Simulation summary

DFT-PBEsol gives Se₂Ti [Fd-3m] a reflectance R at λ = 589 nm of 32.86 %, an index of refraction n for 589 nm light of 2.124, a k (589 nm) of 1.702, an index of refraction n for 193 nm light of 0.934 and a k (193 nm) of 1.298. Measurements on Se2Ti (P-3m1) find a refractive index of 5.92.
DFT-r2SCAN predicts that SbSnTi₄ [P-3m1] (2:2 superlattice) has a density of states within about 0.4 eV of the Fermi energy of 0.966 states/eV per atom.
r2SCAN+D3(BJ) predicts that HfS₈VW₂ [Pma2] (2:2 superlattice) has a V/N of 18.8 Å³ per atom.
DFT-PBEsol gives Hf₂RuTa₂W [P4/mmm] (1:1 superlattice) a V/N of 17.4 Å³ per atom.
DFT-r2SCAN predicts that Al2NbVO8 [F-43m] (1 + 1 superlattice) has an orientationally averaged effective hole mass (harmonic average) of 1.568 m_0.
MS-PBEl gives Sb₂Sr [P2₁/m] (remark: doubtful: it includes the strain energy of another functional's geometry) an enthalpy of formation of -0.68 eV per atom.
DFT-PBEsol predicts that CdCo₂Nd [Pmma] has a V/N of 17.6 Å³ per atom.
SevenNet-l3i5 (machine-learned potential) gives ordered Mo₀.₅W₀.₅N [P-6m2] (2:2 superlattice) a V/N of 10.5 Å³ per atom.
SevenNet-l3i5+D3(BJ) (machine-learned potential) predicts that AlInSe₃ [R3m] has a V/N of 25.3 Å³ per atom.
WC gives NiPtTi₆ [Pm-3] (1:1 superlattice) (remark: doubtful: it includes the strain energy of another functional's geometry) an enthalpy of formation of -0.43 eV per atom.
MACE-MPA-0 (machine-learned potential) gives BaAg2SbAs [P4/mmm] (2 + 2 superlattice) an enthalpy of formation of -0.49 eV per atom.
DFT-PBEsol gives Cu₄GeS₃Se₃Ti [Cm] (2:2 superlattice) an enthalpy of formation of -0.46 eV per atom.
DFT-HSE06 gives C₂CoSc [Amm2] a Debye characteristic temperature from elastic data of 666.0 K.
DFT-PBEsol predicts that AuCd₂Co₂RhTa₂ [P-4m2] (1:1 superlattice) has a magnetic moment of 0.07 Bohr magnetons per atom.
PET-MAD-S 1.6 (machine-learned potential) predicts that BeCu2SiSe2S2 [Amm2] (1 + 1 superlattice) has an enthalpy of formation of -0.56 eV per atom.
DFT-r2SCAN predicts that C₂Ge₂PbSn [Pmm2] (2:2 superlattice) (remark: doubtful: it includes the strain energy of another functional's geometry) has an enthalpy of formation of 0.83 eV per atom.
HSEsol+SOC predicts that BaMg2AuZn [I4mm] has a density of states within about 0.4 eV of the Fermi energy of 0.567 states/eV per atom.
DFT-PBEsol gives ordered Sr₀.₅Ca₀.₅Pd₂Al [P2₁/m] (2:2 superlattice) a density of states within about 0.4 eV of the Fermi energy of 0.386 states/eV per atom.
DFT-PBEsol gives Ta₂V [P4/mmm] a density of states within about 0.4 eV of the Fermi energy of 1.472 states/eV per atom.
DFT-PBEsol gives BiInAsP [P3m1] (3 + 3 superlattice) a density of states within about 0.4 eV of the Fermi energy of 0.440 states/eV per atom.
AM05 predicts that Ti2Sb [P63/mmc] has a density of states within about 0.4 eV of the Fermi energy of 1.154 states/eV per atom.
SCAN gives IrAl5 [P4/mmm] (remark: doubtful: it includes the strain energy of another functional's geometry) an enthalpy of formation of -0.39 eV per atom.
DFT-PBEsol predicts that SrNiRuGe2 [I-4m2] has an enthalpy of formation of -0.52 eV per atom.
PET-OMat-S (machine-learned potential) predicts that As₂Ni₂Yb [I4/mmm] has a C44 of 39.36 GPa, a polycrystalline Poisson's ratio ν (Hill average) of 0.357, an aggregate compressional wave velocity VP of 4.248 km/s, a speed of sound (shear waves, polycrystal) of 2.004 km/s and a Debye characteristic temperature from elastic data of 267.5 K.
PET-OMat-S (machine-learned potential) gives ordered Rb₀.₅K₀.₅CuC₂ [P-4m2] (1:1 superlattice) an enthalpy of formation of 0.21 eV per atom.
rev-vdW-DF2 gives SSeV [P-3m1] (4:4 superlattice) a V/N of 18.3 Å³ per atom.
DFT-HSE06 gives PbS₃Th [P2₁/m] a Pb–neighbour distance averaged over the 6 closest atoms of 2.969 angstrom.
SevenNet-0 (machine-learned potential) predicts that Ag₂FeHfZn₂ [P-4m2] (2:2 superlattice) has a V/N of 16.9 Å³ per atom.
DFT (LDA) predicts that body-centered cubic Mo has a bulk elastic modulus of 290 GPa. In experiments on it, the bulk modulus is 272.5 GPa (bcc).
DFT-r2SCAN predicts that GeHfO₈Zr₂ [P-1] (2:2 superlattice) has a median of the optical transition energies of 9.084 eV.
DFT-HSE06 gives ordered Al₀.₅Ga₀.₅N [P3m1] (2:2 superlattice) a Debye characteristic temperature from elastic data of 760.4 K.
TPSS gives Hg₂OTe [I-42d] (remark: doubtful: it includes the strain energy of another functional's geometry) an enthalpy of formation of -0.10 eV per atom.